DFT results

According to PBEsol, AlNSi₂Zr₅ (No. 15) has an e-ph-limited resistivity at room temperature, minimised over current direction of 89.69 μΩ-cm, a maximum-to-minimum directional resistivity ratio of 1.89, a resistivity due to phonon scattering at 77 K, calculated with Ziman's formula of 17.67 μΩ-cm, a temperature coefficient of the phonon-limited resistivity at room temperature of 0.371 % per K, an electron mean free time in the Drude model at room temperature of 9.1 fs and a ħω_p (PBEsol) of 2.16 eV.

According to Ziman's formula (on r²SCAN's electron-phonon coupling, with PBEsol's spin-orbit correction), As₂HfSc (No. 123) (spin-orbit: if heavy) has a r2SCAN phonon-limited temperature coefficient of resistivity α at room temperature with any correction for spin-orbit coupling of 0.358 % per K.